DFT results

scotlandite (PbSO3), (010) slab, 10.6 Å thick film by revTPSS (remark: doubtful: it includes the strain energy of another functional's geometry) -> surface energy σ 0.31 J/m²